DFT results

r²SCAN with half a core hole run on amorphous phase of InGaZnO4 (3 K/ps quench), O atom (neighbours Ga at 1.84 Å (which has 4 O), Ga at 1.85 Å (5 O), Zn at 2.04 Å (4 O)), quenched structure 4, no defects, broadening of 1 eV, energy axis shifted so the ZnO peak matches experiment (remark: not checked against measurements; a learned potential made the glass) finished: X-ray absorption cross section at the single peak of the oxygen K edge = 1.70 Mb